First-principles data

At the r2SCAN+rVV10 level, P42/nmc-phase ZrO2 with 3.12% Sr cation substitution, charge-compensated by vacancies on 1.56% of O sites, plus uncompensated vacancies on another 1.56% of O sites (zero external stress, random alloy modelled by one Zr31SrO62 SQS) shows a ⟨Z*⟩ of Sr of 2.60 e, a ⟨Z*⟩ of Zr of 5.37 e and a ⟨Z*⟩ of O of -2.73 e.